Simulation summary

Sc3GaO(110) surface (space group Cmcm, orthorhombic), slab thickness = 12.7 Å
functional: DFT (PBEsol)
average DOS within approximately ±0.2 eV of the Fermi level: 0.879 states/eV per atom

In7Te10 (space group R32), Mg substituting for In (site 1 of 3), 1 in 14
functional: r2SCAN meta-GGA
unit-cell parameter a: 15.30 Å
c-axis length: 19.14 Å
⟨d_NN⟩ (dopant site, 4-fold coordination): 2.813 Å
atomic volume change ΔΩ/Ω_0: 0.051 %

AuAg2 (space group I41/amd)
functional: DFT-LDA
average DOS within approximately ±0.4 eV of the Fermi level: 0.294 states/eV per atom

ZnWN2 (space group P63mc), Bi substituting for W, 1 in 8
functional: DFT (PBEsol)
average DOS within approximately ±0.4 eV of the Fermi level: 0.155 states/eV per atom